Calculated properties

| Compound | Symmetry | Functional | Result |
|---|---|---|---|
| rhombohedral CsYSc₂Te₄ | R-3m | r2SCAN | incompressibility 41 GPa |
| trigonal K₂Sc₆Te₉ | P-31m | r2SCAN+rVV10 | D_calc 4.72 g/cm^3; decomposition energy (negative if stable) 39 meV atom⁻¹; atomization energy per atom 4.35 eV per atom; D(E_F) 0.34 per eV per atom |
| hexagonal LaTa₃Se₆ | P6₃/mcm | r2SCAN+rVV10 | heat of formation -1.25 eV per atom |
| tetragonal Zr₃Si₄Se | I-4m2 | r2SCAN | heat of formation -0.94 eV per atom |